Calculated properties

DFT-r2SCAN gives the (110) surface of SnGeSe2 in Cmc21 (8.3 Å film) an EA of 3.83 eV.
DFT (LDA) predicts that a neutral As vacancy (site 3 of 3) in a sheet of Si2AsP (36-atom cell, from the pure elements) (remark: doubtful: it includes the strain energy of another functional's geometry) has an E_form of 2.93 eV.
PBE+D3(BJ) gives hexagonal VMoS2Te2 in #187 a cell parameter a of 3.310 angstrom and a unit cell dimension c of 12.44 angstrom.
DFT-PBE gives the neutral O interstitial (O(i)) in monoclinic CuAl6 in #12 (28-site supercell, μ_Cu at the Cu-rich limit) an E_form of -3.38 eV.
optB88-vdW gives cubic Ta5AuS in #216 (remark: doubtful: it includes the strain energy of another functional's geometry) a formation energy from the elements of -0.36 eV per atom.
vdW-DF-C09 predicts that a sheet of Hf2Se3Te in Cm (2 layers) (remark: doubtful) has an electronic density of states near the Fermi level (within about 0.2 eV) of 0.096 states/eV per atom.
DFT-PBE gives hexagonal Mg3Au(0001) surface in #194 (17.2 Å thick film) an average distance from each atom to its closest neighbor of 2.767 angstrom, an extent of the slab's atomic coordinates along the surface normal of 15.60 angstrom and a shortest interatomic distance of 2.712 angstrom.
DFT-r2SCAN predicts that a Ga dopant on a Zn site (Ga(Zn)) (site 2 of 4) in monoclinic Mg3Zn5O8 in #8 (1-in-10 replacement) has a cell parameter a of 10.36 angstrom, a cell length b of 6.521 angstrom, a unit cell dimension c of 5.641 angstrom, an avg. dopant–NN distance (4 neighbors) of 1.884 angstrom and a lattice volume change on a per-atom basis of 0.867 %.
DFT (LDA) gives Si-III(110) surface (9.4-Å-thick slab passivated with hydrogen) (remark: doubtful: it includes the strain energy of another functional's geometry) a surface energy γ relative to the bulk crystal and gas-phase H2 of -0.069 J m⁻².
SevenNet-l3i5 (machine-learned potential) predicts that trigonal Ti4Al2CN in #164 has a volume per atom of 13.7 Å3/atom.
DFT (LDA) gives Ti4CN3 in Pm-3m a formation energy from the elements of -1.96 eV per atom.
vdW-DF-cx predicts that the (110) surface of NaI in Fm-3m (11.3 Å film) has a surface energy σ of 0.31 J m⁻².